When an ordered monolayer of the phosphonic acid C8H19O3P (R-PO(OH)2 → RPO3* + H2, R = octyl) on clean Cu(100) (areal density 4.51 nm⁻², 2-molecule supercell) is calculated with BEEF-vdW on rev-vdW-DF2 geometries (remark: not checked against measurements), the reaction energy per molecule (from the uncoated surface and the gas, negative if favourable) is -1.01 eV and the work function of the uncoated surface is 4.73 eV.
We ran optB88-vdW on rev-vdW-DF2 geometries on an ordered monolayer of the sulfonic acid C18H38O3S (R-SO3H → RSO3* + H*, R = octadecyl, H* on a surface anion) on bare α-Al2O3(0001) (2.56 molecules per nm², 1 per cell) (remark: not checked against measurements) and found that its reaction energy per molecule (from the uncoated surface and the gas, negative if favourable) is -5.02 eV.
When an ordered monolayer of the thiol C8H18S (R-SH → RS* + ½ H2, R = octyl) on clean Ru(0001) (areal density 5.29 nm⁻², 1-molecule supercell) is calculated with rev-vdW-DF2 (remark: not checked against measurements), the reaction energy per molecule (from the uncoated surface and the gas, negative if favourable) is -2.68 eV, the reaction energy per area (from the uncoated surface and the gas, negative if favourable) is -14.2 eV/nm² and the work function of the uncoated surface is 5.34 eV.
We ran rev-vdW-DF2 on an ordered monolayer of the carboxylic acid C5H10O2 (R-COOH → RCOO* + ½ H2, R = butyl) on clean Mo(110) (areal density 3.58 nm⁻², 1-molecule supercell) (remark: not checked against measurements; a carboxylate has bent over, and binds through its carbon too) and found that its reaction energy per molecule (from the uncoated surface and the gas, negative if favourable) is -2.64 eV and its reaction energy per area (from the uncoated surface and the gas, negative if favourable) is -9.4 eV/nm².
When an ordered monolayer of the phosphonic acid C8H19O3P (R-PO(OH)2 → RPO3H* + H*, R = octyl, H* on a surface anion) on bare rutile TiO2(110) (areal density 3.49 nm⁻², 2-molecule supercell) is calculated with r2SCAN+rVV10 on rev-vdW-DF2 geometries (remark: not checked against measurements; sensitive to the slab's thickness; protons moved, so the layer isn't quite the equation's product), the reaction energy per molecule (from the uncoated surface and the gas, negative if favourable) is -3.20 eV.
When an ordered monolayer of the phosphonic acid C12H11O3P (R-PO(OH)2 → RPO3H* + H*, R = biphenyl-4-yl, H* on a surface anion) on unmodified HfO2(-111) in the monoclinic phase (areal density 2.29 nm⁻², 1-molecule supercell) is calculated with optB88-vdW on rev-vdW-DF2 geometries (remark: not checked against measurements), the reaction energy per molecule (from the uncoated surface and the gas, negative if favourable) is -4.27 eV.
We ran rev-vdW-DF2 on an ordered monolayer of the carboxylic acid C13H26O2 (R-COOH → RCOO* + ½ H2, R = dodecyl) on clean W(110) (areal density 4.72 nm⁻², 1-molecule supercell) (remark: not checked against measurements) and found that its reaction energy per molecule (from the uncoated surface and the gas, negative if favourable) is -3.12 eV, its reaction energy per area (from the uncoated surface and the gas, negative if favourable) is -14.7 eV/nm² and its work function of the uncoated surface is 5.07 eV.
When an ordered monolayer of the sulfonic acid C18H38O3S (R-SO3H → RSO3* + H*, R = octadecyl, H* on a surface anion) on bare monoclinic WO3(001) (1.84 molecules per nm², 1 per cell) is calculated with BEEF-vdW on rev-vdW-DF2 geometries (remark: not checked against measurements; protons moved, so the layer isn't quite the equation's product), the reaction energy per molecule (from the uncoated surface and the gas, negative if favourable) is -1.89 eV.
We ran r2SCAN+rVV10 on rev-vdW-DF2 geometries on an ordered monolayer of the phosphonic acid C12H27O3P (R-PO(OH)2 → RPO3H* + ½ H2, R = dodecyl) on bare TiN(100) surface (areal density 3.2 nm⁻², 2-molecule supercell) (remark: not checked against measurements) and found that its reaction energy per molecule (from the uncoated surface and the gas, negative if favourable) is -4.26 eV and its work function of the uncoated surface is 2.79 eV.
When an ordered monolayer of the thiol C8H18S (R-SH → RS* + ½ H2, R = octyl) on clean Ag(111) (areal density 4.63 nm⁻², 1-molecule supercell) is calculated with r2SCAN+rVV10 on rev-vdW-DF2 geometries (remark: not checked against measurements; without the metal adatoms that real thiolates bind), the reaction energy per molecule (from the uncoated surface and the gas, negative if favourable) is -1.46 eV.
We ran rev-vdW-DF2 on an ordered monolayer of the alcohol C10H5F17O (R-OH → RO* + H*, R = 1H,1H,2H,2H-perfluorodecyl, H* on a surface anion) on bare Cu2O(111) surface (areal density 3.23 nm⁻², 1-molecule supercell) (remark: not checked against measurements; a non-stoichiometric surface may be more stable; protons moved, so the layer isn't quite the equation's product; includes a rearrangement of the surface) and found that its reaction energy per molecule (from the uncoated surface and the gas, negative if favourable) is -1.87 eV and its reaction energy per area (from the uncoated surface and the gas, negative if favourable) is -6.0 eV/nm².
When an ordered monolayer of the silanetriol C10H7F17O3Si (O-H* + R-Si(OH)3 → O-Si(OH)2R* + H2O, R = 1H,1H,2H,2H-perfluorodecyl) on α-quartz SiO2(0001) with 9.7 geminal silanols per nm² (3.25 molecules per nm², 2 per cell) is calculated with optB88-vdW on rev-vdW-DF2 geometries (remark: not checked against measurements; the silanes aren't cross-linked), the reaction energy per molecule (from the uncoated surface and the gas, negative if favourable) is -1.40 eV.
We ran r2SCAN+rVV10 on rev-vdW-DF2 geometries on an ordered monolayer of the phosphonic acid C12H27O3P (R-PO(OH)2 → RPO3* + H2, R = dodecyl) on clean Co(0001) (areal density 3.81 nm⁻², 1-molecule supercell) (remark: not checked against measurements) and found that its reaction energy per molecule (from the uncoated surface and the gas, negative if favourable) is -1.88 eV and its work function of the uncoated surface is 5.12 eV.